crystal & space group & case & functional & remark & result \\
\hline
trigonal In$_2$Mg$_2$Se$_3$Te$_2$ & P$\bar{3}$m1 & - & vdW-DF-C09 & - & direction-averaged hole mass m$_h$ (harmonic mean) 0.309 mₑ \\
PbSn2HgSe4 & Imma & Imma order with 62% unlike pairs & r²SCAN & - & average volume per atom 26.9 Å³/atom \\
trigonal As$_2$In$_3$N & P3m1 & under 2 GPa pressure & LDA & - & electronic DOS in a window of about ±0.4 eV centered on the Fermi energy 0.123 states/eV per atom \\
Zr6InSi & P-6m2 & - & SCAN & - & theoretical E$_{gap}$ 0.00 eV \\
monoclinic IrMo$_3$PtTiW$_2$ & Pm & - & PBEsol & - & electronic DOS in a window of about ±0.2 eV centered on the Fermi energy 0.965 states/eV per atom \\
orthorhombic CoNi$_4$PtSi$_6$ & Pmm2 & - & HSEsol & - & electronic DOS in a window of about ±0.4 eV centered on the Fermi energy 0.140 states/eV per atom \\
orthorhombic La$_2$Mn$_2$O$_5$ & Pbam & +1.5% shear deformation between [001] and [010] & PBEsol+DMFT & - & largest local d moment surviving at long times in the paramagnet 4.611 Bohr magnetons; max. instantaneous d moment 4.655 Bohr magnetons \\
ordered PbSe$_{0.75}$Te$_{0.25}$ & - & 2D form & HSE06 & - & theoretical E$_{gap}$ 1.60 eV \\
ScAgS2O8 & C2/m & - & PBEsol & doubtful & average electron effective mass 2.23 mₑ \\
AlN & F-43m & at 12 GPa & r²SCAN & doubtful & direction-averaged hole mass m$_h$ (harmonic mean) 0.712 mₑ \\
Ti2V3Cu & R-3m & - & HSEsol & - & theoretical E$_{gap}$ 0.00 eV \\
Bi2AsSe2 & C2/m & at 2 GPa & HSE06+D3(BJ) & - & theoretical smallest direct gap 0.435 eV \\